DFT results

DFT-r2SCAN gives an In atom (neighbours O at 2.01, 2.12, 2.16 and 2.23 Å; H at 1.84 Å; nearest metal In at 3.29 Å; 1.84 Å from the defect) at an O vacancy holding two H (charge 0; as two H on metals; the missing O was bonded to 4 In; nearest metals In at 2.2 Å, In at 2.2 Å, In at 2.2 Å, In at 2.4 Å and In at 3.7 Å) in amorphous ternary oxide containing indium and gallium in a mole ratio of 3 to 1 (remark: such values missed their lab check, which had only other elements; a learned potential made the glass) a ¹¹⁵In quadrupole coupling C_Q (eQV_zz/h) of -189 MHz and a quadrupolar asymmetry of 0.65.